Task: estimate the r2SCAN result for orthorhombic Ag2PdO2 (space group Immm, no. 71).
Answer: cohesive energy per atom 3.42 eV atom⁻¹

Task: estimate the r2SCAN result for luberoite (Pt5Se4).
Answer: cohesive energy per atom 4.65 eV atom⁻¹

Q: What does diffusion Monte Carlo give for orthorhombic silver(I) sulfate (space group Fddd, no. 70) (with r2SCAN cell and atomic positions)?
A: The cohesive energy per atom is 3.78 eV atom⁻¹.

Q: What does r2SCAN give for triclinic Tl4Ta2S11 (space group P-1, no. 2)?
A: The cohesive energy per atom is 3.99 eV atom⁻¹.